Simulation summary

According to r²SCAN, BaSrHfPbO6 (No. 25) (fixed BaSrHfTiO6 cell) has an effective mass of electrons of 0.35 m_e.